Computed values

Formula  System  Theory  Remark  Core-level Hf 4f7/2 binding energy (from the vacuum level of the adsorbate-free surface, calibrated to one measured line) [eV]
non-crystalline HfO$_{2}$ carrying 6.7 OH per nm² of surface  surface Hf atom (bonded to 6 O, and to O of the adsorbate; 3.3 Å below the adsorbate-free surface's top heavy atom) beside intact adsorbed Si(OEt)4, adsorption density 0.84 nm⁻²  r2SCAN ΔSCF on r2SCAN+rVV10 geometries  its lab check passed, but had no case like this; one small patch, and a learned potential made the glass; its calibration, in a metal, may not carry over; a bond of the surface opens; less sure for a transition metal in a compound  20.99